Simulation summary

| Compound | Symmetry | Case | Method | Result |
|---|---|---|---|---|
| InTl₄Br₃I₂ | No. 12 | - | hybrid DFT (HSE06) | E_form -0.85 eV/atom |
| Sn₂Pb₂SeTe₃ | No. 160 | +1% biaxial strain in (0001), no Poisson relaxation | hybrid DFT (HSE06) | wavenumber of the lowest-lying optical phonon at the Brillouin zone centre (negative if imaginary) -29.42 cm-1 |
| intermetallic RuRh₂Zn | No. 65 | - | MACE-MPA-0 (machine-learned potential) | E_form -0.06 eV/atom |
| intermetallic La₂AlCd | No. 65 | - | hybrid DFT (HSE06) | theoretical bandgap 0.00 eV |